Simulation summary

Task: estimate the DFT-r2SCAN result for titanium-doped ZrO2 in the polar Pca2_1 phase, Ti on 6.25% of cation sites (single-domain (111) epitaxial film at -3% in-plane biaxial strain, single Zr30Ti2O64 SQS, 1 ∥ long axis, 3 ∥ polarization defined relative to the fluorite phase) (remark: not checked against measurements).
Answer: piezoelectric tensor component e33 -2.45 C/m2, piezoelectric tensor component e31 -1.67 C/m2, piezoelectric tensor component e32 -2.49 C/m2, piezoelectric tensor component e15 -0.26 C/m2 and piezoelectric tensor component e24 0.86 C/m2

Q: What does DFT-r2SCAN give for B-doped wurtzite Al0.67Sc0.33N with B on 8.33% of cation sites ((0001)-oriented film at -3% biaxial strain, single Al28Sc16B4N48 special quasirandom structure, monodomain) (remark: not checked against measurements)?
A: The piezoelectric tensor component e33 is 1.49 C/m2, the piezoelectric tensor component e31 is -0.69 C/m2, the piezoelectric tensor component e15 is -0.47 C/m2 and the e31,f is -1.44 C/m2.